Simulation summary

compound	functional	remark	result
Ba2ZrO4(110)/HfO2(010) [Pbca]	r2SCAN+rVV10 with HSE06 band edges	-	valence band step from HfO2 to Ba2ZrO4 0.84 eV; conduction band step from HfO2 to Ba2ZrO4 -0.56 eV
amorphous Al2O3 covered by crystalline TaZrC2	r2SCAN with HSE06 band edges	a learned potential made the glass; doubtful	Schottky barrier to the valence band 4.291 eV
GaAs(110) with a BaGeF6(01-12) overlayer	r2SCAN+rVV10	-	interface separation energy 0.34 J/m²; d_min (film–substrate) 2.20 Å; interface dipole barrier -0.54 eV
amorphous ZrO2 covered by LuZr	r²SCAN	a learned potential made the glass; this method failed a lab check: effective work function on HfO₂	effective metal work function 3.636 eV